Simulation summary

We ran r2SCAN on Mn substituting for Mo at the coincidence interface of tetragonal MoSi2(110) with Ti-terminated TiN(111) (substituting for Mo 3.5 Å from the interface plane, one solute atom per 0.71 nm², matched at 4:9 surface cells, rotated by 0.1°, TiN strained by 0.9% and 0.6%) (remark: not checked against measurements; an idealized interface, with no sites tried inside the TiN) and found that its E$_{seg}$ relative to a substitutional site in bulk MoSi$_2$ (negative if bound) is -0.17 eV.

We ran r2SCAN on C substituting for Si at the coincidence interface of tetragonal MoSi2(110) with Ru(0001) (substituting for Si on the interface plane, one solute atom per 1.24 nm², matched at 7:19 surface cells, rotated by 4.2°, Ru strained by 1.6% and 1.3%) (remark: not checked against measurements; an idealized interface, with no sites tried inside the Ru; the solute relaxes over 1 Å off that site) and found that its E$_{seg}$ relative to a substitutional site in bulk MoSi$_2$ (negative if bound) is -1.12 eV.

We ran PBEsol on Si substituting for Mo at the coincidence interface of tetragonal MoSi$_2$(110) with Ta-terminated WC-type TaN(0001) (one antisite atom per 0.71 nm², 4:9 coincidence of surface cells, 0.1° rotation, TaN strained by 2.8% and 2.5%) (remark: not checked against measurements; an idealized interface, with no sites tried inside the TaN) and found that its E$_{seg}$,min (from a substitutional site in bulk MoSi$_2$, negative if bound) is -3.47 eV.

When Al substituting for Si at the coincidence interface of tetragonal MoSi2(110) with β-Si3N4(0001) (one solute atom per 0.53 nm², matched at 3:1 surface cells, rotated by 29.9°, Si3N4 strained by 3.1% and 2.8%) is calculated with RPBE (remark: not checked against measurements; an idealized interface, with no sites tried inside the Si3N4), the E$_{seg}$,min (from a substitutional site in bulk MoSi$_2$, negative if bound) is -0.11 eV.

When Cu substituting for Si at the coincidence interface of tetragonal MoSi2(110) with Ti(0001) (one solute atom per 0.71 nm², matched at 4:9 surface cells, rotated by 0.1°, Ti strained by 2.8% and 2.5%) is calculated with PBEsol (remark: not checked against measurements; an idealized interface, with no sites tried inside the Ti; a lower structure may exist; a lower, rearranged form isn't counted), the E$_{seg}$,min (from a substitutional site in bulk MoSi$_2$, negative if bound) is 0.06 eV.